Simulation summary

- cubic SrCu$_3$Sn$_4$O$_{12}$ (space group Im$\bar{3}$): r²SCAN+U net moment 0.1 μB/atom
- Ag2Ga2Se3S (space group C2): r²SCANh volume 24 Å³/atom